GeSi₃C₆ in Cm, +2.4% biaxial (010) strain at constant perpendicular cell length
functional: PBE+D3
density of states within about 0.2 eV of the Fermi energy: 0.137 states/eV per atom

WMoS2Se2 in Cm, +2.4% uniaxial strain along [001]
functional: PBE+D3(BJ)
a-axis length: 12.50 Å
lattice constant b: 3.202 Å
lattice constant c: 11.40 Å
ρ: 7.401 g/cm³
mean nearest-neighbour (NN) spacing: 2.449 Å
shortest W nearest-neighbour distance: 2.407 Å